{"compound": "ScAuAgGa", "system": "(110)-cut slab, approximately 9 Å thick, with Zn on the outermost Ag sites", "method": "HSE06", "N(E) within ~0.2 eV of EF [states/eV per atom]": 0.341}
{"compound": "AuAg4In(11-20) surface", "space_group": "P3m1, #156", "system": "d_slab = 5.9 Å", "method": "LDA", "remark": "doubtful", "N(E) within ~0.2 eV of EF [states/eV per atom]": 0.301}